Simulation summary

chromium tetraboride [Immm, #71]; PBEsol; density of states within about 0.4 eV of the Fermi level 0.130 states/eV per atom
hafnium zirconium nitride (HfZr2N3) [I4/mmm, #139]; TPSS; density of states within about 0.4 eV of the Fermi level 0.295 states/eV per atom
iron palladium silicide (FePdSi4) [R-3m, #166], neutral Pd-on-Fe antisite defect, 24-atom cell; r2SCAN; density of states within about 0.4 eV of the Fermi level 0.279 states/eV per atom
CoNiCu2Al6 [P3m1], neutral Al vacancy (next to 3 Cu and 3 Ni), 30-atom cell; r2SCAN; density of states within about 0.4 eV of the Fermi level 0.282 states/eV per atom
TaNbC2 [P3m1], Sn substituting for Ta, 1 in 9; PBE; density of states within about 0.4 eV of the Fermi level 0.608 states/eV per atom
zirconium molybdenum sulfide (ZrMoS4) [P-6m2, #187], Bi on the Mo site, 1 in 4; rev-vdW-DF2; density of states within about 0.4 eV of the Fermi level 0.405 states/eV per atom
HfNbCN [R3m], neutral N vacancy, 28-atom cell; PBE; density of states within about 0.4 eV of the Fermi level 0.348 states/eV per atom
4Hb-TaSe2 [P63/mmc], As substituting for Se (site 1 of 2), 1 in 24; revTPSS; density of states within about 0.4 eV of the Fermi level 0.521 states/eV per atom
B20 nickel monosilicide [P2_13, #198]; PBE; density of states within about 0.4 eV of the Fermi level 0.359 states/eV per atom
FeCo5 intermetallic [Cm, #8], Ru on the Co site (site 6 of 10), 3.33% Ru; PBEsol; density of states within about 0.4 eV of the Fermi level 1.284 states/eV per atom; spin polarisation near the Fermi level -16.58 %; net spin moment of the cell 56.95 μB; largest spin moment on one atom 2.334 μB
W3GeSi5 [Cm, #8]; PBE; density of states within about 0.4 eV of the Fermi level 0.160 states/eV per atom
Ag2CuSn intermetallic [Pmm2, #25], Au on the Ag site (site 1 of 3), 25% Au; revPBE; density of states within about 0.4 eV of the Fermi level 0.284 states/eV per atom